First-principles data

Sc3O3(AsO4) (R3m, no. 160)
functional: r2SCAN
distance between the nearest arsenic and oxygen atoms: 1.67 Å
distance between the nearest scandium and oxygen atoms: 2.02 Å

GaSn2 (C2/m, no. 12)
functional: r2SCAN
worst-axis ρ_0λ: 8.05 ×10⁻¹⁶ Ω m²

MgPaI6 (C2/m)
functional: r²SCAN+rVV10
formation energy: -1.13 eV/atom

ScMnCu4Zn2 (P4/mmm)
functional: r2SCAN
N(E_F): 0.43 per eV per atom

NaSrLaF6 (P3)
functional: r2SCAN
in-plane (ab) hole effective mass: 8.3 mₑ
c-axis hole effective mass: 5.0 mₑ

LiZrSbS4 (Imma, no. 74), Mössbauer signal from 121Sb nuclei
functional: r2SCAN
isomeric shift of Sb referred to InSb: -8.15 mm/s
quadrupole coupling eQV_zz at the Sb site: -1.46 mm/s
EFG tensor eigenvalue V_zz for Sb: 3.33 ×10²¹ V/m²
quadrupole asymmetry parameter for antimony: 0.95

YMnGa4 (Cmcm, no. 63)
functional: r2SCAN
average Y Bader charge: 1.61 e
average Mn Bader charge: 0.21 e
average Ga Bader charge: -0.45 e

strontium aluminate (SrAl2O4) (C2, no. 5)
functional: r2SCAN
compression modulus: 85 GPa

TaV3C2As2 (P3m1, no. 156)
functional: r2SCAN
occupation n_5d per Ta atom: 4.0
occupation n_3d per V atom: 3.9
V 3d-band center vs. E_F (occupied states): -2.95 eV
occupation n_2p per C atom: 3.3
C 2p-band center vs. E_F (occupied states): -4.75 eV
occupation n_4s per As atom: 1.6

Y2NiIrZn (Imm2, no. 44)
functional: r2SCAN
C11: 170 GPa
C12: 87.2 GPa
C13: 94.9 GPa
C22: 167 GPa
C23: 67.6 GPa
C33: 168 GPa

FeCoRhGa (F-43m, no. 216)
functional: r2SCAN
formation energy: -0.41 eV/atom

TiV5Mo4 (P4/mmm)
functional: r2SCAN
colour parameter L*: 81
CIE a*: -2
yellowness (b*): 4
chroma (C*_ab): 4

TaCoB4 (P6/mmm)
functional: r2SCAN
optical reflectivity R at 450 nm: 47 %
optical reflectivity R at 550 nm: 51 %
optical reflectivity R at 633 nm: 53 %
optical reflectivity R at 650 nm: 54 %

ScGaSi (C2/m, no. 12)
functional: r2SCAN
C44: 73.6 GPa
C55: 66.5 GPa
C66: 49.2 GPa
C15: -10.2 GPa
C25: -10.6 GPa
C35: -8.2 GPa

LaYNBr3 (C2/m, no. 12)
functional: r²SCAN+rVV10
electron effective mass along [010]: 1.1 mₑ
electron effective mass at 8° from the a axis: 1.4 mₑ
electron m* at 8° relative to the a–b plane normal: 5.2 mₑ

Cs2K3CuAs2 (P63/mmc)
functional: r²SCAN+rVV10
occupation n_5p per Cs atom: 6.0
centre of gravity of the occupied Cs 5p states with respect to the top of the valence band: -10.09 eV
occupation n_3p per K atom: 6.0
centre of gravity of the occupied K 3p states with respect to the top of the valence band: -15.19 eV
occupation n_3d per Cu atom: 9.8
centre of gravity of the occupied Cu 3d states with respect to the top of the valence band: -2.15 eV